{"compound": "Sr2Bi2O7", "space_group": "Imma", "method": "MS0", "remark": "doubtful: it includes the strain energy of another functional's geometry", "ΔH_f [eV per atom]": -1.83}
{"compound": "IrNiSi", "space_group": "P4/nmm", "method": "SevenNet-l3i5 (machine-learned potential)", "ΔH_f [eV per atom]": -0.59}
{"compound": "AgCuIn2Se2Te2", "space_group": "C2", "method": "PBEsol+D3(BJ)", "remark": "doubtful: it includes the strain energy of another functional's geometry", "ΔH_f [eV per atom]": -0.19}
{"compound": "Fe5Si", "space_group": "P-3m1", "method": "MACE-MPA-0 (machine-learned potential)", "ΔH_f [eV per atom]": -0.18}
{"compound": "Zr3Se5Te", "space_group": "R3", "method": "r2SCAN+D3(BJ)", "ΔH_f [eV per atom]": -1.49}
{"compound": "ordered In0.5Ga0.5P0.25Sb0.75", "space_group": "P-4m2", "method": "TPSS", "remark": "doubtful: it includes the strain energy of another functional's geometry", "ΔH_f [eV per atom]": -0.11}
{"compound": "ordered BeS0.5Te0.5", "space_group": "I-42d", "method": "HSE06 hybrid DFT", "ΔH_f [eV per atom]": -0.78}
{"compound": "SiAl2C", "space_group": "R-3m", "method": "vdW-DF3-opt2", "remark": "doubtful: it includes the strain energy of another functional's geometry", "ΔH_f [eV per atom]": 0.07}